Formula, System, Functional, Remark, "Rice-Wang ΔW_sep per solute, most favorable free-surface site on either side of the fracture (< 0 embrittling) [eV]"
In segregated at the Σ5 (210)[001] symmetric tilt grain boundary in bcc Mo, 0.89 nm² per solute atom, RPBE, only its sign in r2SCAN was checked against measurements, -1.77